Ra2AsPH2 (Pm) | DFT-PBEsol | energy of mixing from RaAsH and RaPH in the R3m structure 2.529 meV/atom